First-principles data

the aqueous cleavage of the Si-Si bond of Si(SiH3)F2-SiH3 (a cluster model of silicon) by HF2⁻, 4 further explicit waters, etchant at 1 mol/L, associative path by ωB97M-V/SMD//B3LYP-D4 (remark: this method missed its lab check) -> Gibbs free energy barrier at 25 °C (largest rise from the reactants or any preceding minimum) 50.2 kJ/mol, log10 k (Eyring, per bond, k in s⁻¹, 25 °C, 1 M etchant) 4.0, log k$_2$ (Eyring, per bond, k$_2$ in M⁻¹ s⁻¹, 25 °C, infinite dilution) 4.3
amorphous In-Ga oxide (In:Ga = 1:2), O atom (neighbours Ga at 1.83 Å (which has 4 O), Ga at 1.84 Å (4 O), In at 2.16 Å (4 O); 3.11 Å from the defect) at an O vacancy holding one H (charge 0; as H on metal; the missing O was bonded to 1 In and 2 Ga; nearest metals Ga at 1.7 Å, In at 2.1 Å, Ga at 2.4 Å, In at 3.0 Å and Ga at 3.6 Å) by LAK on r²SCAN geometries (remark: a learned potential made the glass; it may ionize in a larger cell; this form is never the stable one in HSE06) -> site-projected s spin magnetisation (PAW sphere) 0.006 electrons, p-electron spin moment of the atom within its PAW sphere 0.034 electrons
aqueous oxidation of the Si-Si bond of SiF-Si at a corner of a ten-atom cage cut from silicon and capped with H, as on a (111) face (a cluster model of silicon) by H2O2 with F⁻, +3 explicit H2O, [preassociated etchant] = 1 M, stepwise oxidation by ωB97M-V/SMD//B3LYP-D4 (remark: this method missed its lab check) -> Gibbs free energy of the reactant complex relative to the separated reactants at 25 °C 24.2 kJ/mol, G$_{rel}$ of the 1st TS (Si–O formation with 2-fold H transfer, 25 °C, separated reactants as reference) 72.3 kJ/mol, Gibbs free energy of the intermediate (adduct) relative to the separated reactants at 25 °C 34.5 kJ/mol, G(TS2) − G(separated reactants) for Si–O bond making, Si–Si and O–O bond breaking and H transfer at 25 °C 67.1 kJ/mol, ΔG$_{PC}$ relative to isolated reactants (T = 25 °C) -485.9 kJ/mol
gas-phase abstraction Cu(hfac)(cod) + OH → Cu(cyclo[CH2CH2CHCHCH2CHCHCH])(hfac) + H2O, cod: 1,5-cyclooctadiene, hfac: hexafluoroacetylacetonate by transition-state theory with Eckart tunneling on PBE0-D3(BJ)//ωB97X-D3(BJ) (remark: not checked against measurements; overstated, as the saddle lies below the reactants) -> base-10 logarithm of the limiting high-pressure rate constant k$_∞$ in cm³ molecule⁻¹ s⁻¹ at 100 °C -9.3, base-10 logarithm of the limiting high-pressure rate constant k$_∞$ in cm³ molecule⁻¹ s⁻¹ at 200 °C -9.2, base-10 logarithm of the limiting high-pressure rate constant k$_∞$ in cm³ molecule⁻¹ s⁻¹ at 300 °C -9.2, base-10 logarithm of the limiting high-pressure rate constant k$_∞$ in cm³ molecule⁻¹ s⁻¹ at 400 °C -9.3
adatom of F on free-standing puckered monolayer SnSe by dielectric-dependent range-separated hybrid r²SCAN -> equilibrium charge state at midgap -1 e, q$_{max}$ (stable charge states) 1 e, smallest stable q (signed) -1 e
bulk GaF3 in R-3c, etch reaction GaF3(s) + DME(g) → GaF3(DME)(g) (DME = 1,2-dimethoxyethane) by rev-vdW-DF2//r²SCAN+rVV10 (remark: only r2SCAN+rVV10 has a lab check's verdict) -> overall ΔE per removed atom 0.93 eV
V_O near the a-HfO$_2$/a-Al$_2$O$_3$ interface, distance to interface 1 = 0.9 Å, in a-Al$_2$O$_3$, nearest neighbors 2 × Al, 1 × Hf by TASK (remark: one site in one model; a lower structure may be missing; the same calculation in HSE06 missed its lab check) -> E(+2/0) − E$_V$, with E$_V$ of amorphous HfO$_2$ 3.28 eV
the reaction HI* → H* + I* on Mo/Si-terminated tetragonal MoSi2(110) by rev-vdW-DF2 (remark: this method missed its lab check) -> intrinsic activation energy of the surface step, from the adsorbed reactant 0.12 eV, apparent activation barrier, referenced to the gas-phase reactant -0.69 eV
atomic H adsorbed on Rh(211) precovered with 11.2 H per nm², 1.78 nm² cell by rev-vdW-DF2 -> total net Bader charge summed over the adsorbate atoms -0.09 e, Δφ on adsorption -0.01 eV, harmonic ν$_{max}$ of the adsorbate 1381 1/cm
RuAl in No. 221, vacancy-mediated migration of Si, starting from an Si_Ru–V_Ru pair, whose minimum-energy arrangement puts Si on the Al sublattice by r2SCAN (remark: not checked against measurements; activation energies built on it missed their lab check) -> migration energy for three-dimensional diffusion 2.31 eV, maximum saddle-point energy of the dopant-moving jumps, with the lowest dopant–vacancy pair as zero 2.31 eV
SiCl$_2$SiCl$_3$* → SiCl$_3$* + SiCl$_2$* on the Ni/Si-terminated NiSi(010) surface (b < a < c) by rev-vdW-DF2 (remark: not checked against measurements) -> energy change of the surface reaction, each species adsorbed on its own -0.89 eV
fluorinated (10$\bar{1}$0)-oriented wurtzite ZnO, fluorine areal density 11.9×10¹⁴ cm⁻², ligand transfer F* + PCl3 → Cl* + PFCl2, which hands Cl to a top Zn atom (originally bonded to 4 F and 1 O), 1.34 nm² surface cell by r²SCAN+rVV10 (remark: the surface is metastable, as it has a lower form) -> q$_{TS}$(F) of the reacting atom (Bader) -0.74 e, q$_{TS}$(P) of the reacting atom (Bader) 1.77 e, q$_{TS}$(Cl) of the reacting atom (Bader) -0.49 e
conversion of SiF$_3$(CH$_2$NH$_2$) and H$_2$O to CH$_3$(NH$_2$) and SiF$_3$(OH) in an aqueous medium, in pure water, 1 M undissociated molecules, continuum solvation only by LC-ωPBE-D3(BJ)/SMD//B3LYP-D4 (remark: checked against only a few measurements) -> ΔG$_{rxn}$ at 25 °C -99.3 kJ/mol
Ag on Pd's site in free-standing monolayer PdS2 (pentagonal) by dielectric-dependent range-separated hybrid r²SCAN (remark: such values missed their lab check) -> donor level (+1/0) above E$_v$ 0.56 eV, donor level (+1/0) below E$_c$ 2.20 eV, (+1/0) charge transition level relative to the vacuum level -5.97 eV, acceptor level (0/-1) above E$_v$ 2.10 eV, acceptor level (0/-1) below E$_c$ 0.66 eV, (0/-1) charge transition level relative to the vacuum level -4.43 eV
zinc-blende CdTe in F-43m, Zr on Cd's site by r²SCAN+rVV10 with HSE06 band edges (remark: a further charge may be stable) -> highest thermodynamically stable charge state 2 e, lowest value of q among the stable charge states 0.00 e
wurtzite AlN in No. 186, vacant N site adjacent to a B-on-Al substitution (VN–BAl), defect charge -1, C1 point symmetry by HSE06 at r²SCAN's lattice -> average distance between the defect B atom and 2 neighboring N atoms 1.535 Å
surface reaction SiFI* → SiF* + I* over ZrSi$_2$(021), Si-terminated, axes c < a < b by harmonic transition-state theory on rev-vdW-DF2 (remark: this method missed its lab check on barriers) -> log10(k$_1$/s⁻¹), forward step, T = 200 °C 10.5, log10(k$_1$/s⁻¹), forward step, T = 300 °C 10.8, log10(k$_1$/s⁻¹), forward step, T = 400 °C 11.1, log10 of the reverse rate constant in s⁻¹ at 300 °C, per site at unit coverages 2.4
the reaction IrCp(CO)2* → Ir(cyclo[CCHCHCHCH])(CO)2* + H* on Ir(111) precovered with 5.6 CO per nm², 1.61 nm² cell by optB88-vdW//rev-vdW-DF2 (remark: the same calculation in rev-vdW-DF2 missed its lab check on clean surfaces' barriers) -> apparent activation barrier, referenced to the gas-phase reactant -1.67 eV, ΔE$_a$,app (covered − clean), with gas-phase reference states 0.98 eV
reaction intermediate of HF attack, with H$_3$O⁺, on the Ge-Si bond of the SiGe model cluster GeH(OH)$_2$-SiH$_3$ in water, 3 further explicit waters, etchant at 1 mol/L, its parts already together, associative path; at this point: adduct by B3LYP-D4/C-PCM -> internuclear distance of the scissile Ge–Si bond to the leaving group 2.389 Å, new Ge–F bond length 1.836 Å, angle subtended at the central atom by the added group and the leaving group 101 degrees
wurtzite AlN with Ca on 25% of the cation sites and Sn on 25% of the cation sites, stress-free, one quasi-random Al24Ca12Sn12N48 cell, uniform polarization reversal through the layered hexagonal structure by r²SCAN+rVV10 (remark: this method missed its lab check; real films switch at far lower fields) -> intrinsic coercive field from the maximum slope of the switching path, forward 24.1 MV/cm, E$_c$,int from the path's maximum slope, backward direction 21.1 MV/cm
gaseous WO(OMe)2, name: dimethoxooxotungsten by G0W0@ωB97X-D3(BJ)//ωB97X-D3(BJ) (remark: not checked against measurements) -> binding energy of occupied level 1, counted from the highest, with levels of like energy grouped 7.2 eV, binding energy of occupied level 2, counted from the highest, with levels of like energy grouped 11.5 eV, binding energy of occupied level 3, counted from the highest, with levels of like energy grouped 12.0 eV, binding energy of occupied level 4, counted from the highest, with levels of like energy grouped 12.4 eV, binding energy of occupied level 5, counted from the highest, with levels of like energy grouped 13.4 eV, binding energy of occupied level 6, counted from the highest, with levels of like energy grouped 16.1 eV
Ni-for-Ru substitution at the metastable form of the commensurate interface of RuAl(110) with O-terminated low-quartz SiO$_2$(0001), on the highest-compression Ru site, 1 solute per 1.26 nm², 10:6 surface-cell ratio, 0° in-plane rotation, SiO$_2$ under 1.1% and -1% strain by r2SCAN (remark: not checked against measurements; an idealized interface, with no sites tried inside the SiO2; the partner has distorted; the clean interface may be only metastable; the host has moments that may be an artifact; the interface was relaxed in a higher electronic state) -> solute binding energy relative to a substitutional site in bulk RuAl, negative if bound 0.45 eV
Fe monomer at a close-packed step on Ag(100) by transition-state theory on RPBE with r²SCAN+rVV10's prefactor (remark: the same calculation in r2SCAN+rVV10 missed its lab check on barriers; the adatom is metastable, as it's lower once it enters or rearranges the surface) -> intralayer hop rate per path on the terrace, 25 °C 4600 s⁻¹, intralayer hop rate per path on the terrace, 100 °C 290000 s⁻¹, intralayer hop rate per path on the terrace, 250 °C 3.2e+07 s⁻¹, intralayer hop rate per path on the terrace, 400 °C 4.3e+08 s⁻¹
alpha-Al2O3, Bi on Al's site, charge +1, spin 1/2, about C3 symmetry, nucleus: O with 3 Al at 1.87 to 2.01 Å and 1 Bi at 2.22 Å, 2.22 Å from the atom with the most spin, mean of 3 alike by HSE06 -> isotropic part of the ¹⁷O hyperfine tensor -19.7 MHz, ¹⁷O anisotropic hfi parameter (A∥ − a)/2 -10.5 MHz, ¹⁷O C$_Q$ 2.39 MHz, nuclear quadrupole coupling asymmetry η 0.64, Voronoi atomic spin population ρ 0.058 electrons, l = 0 projected spin population in the atom's PAW sphere 0.003 electrons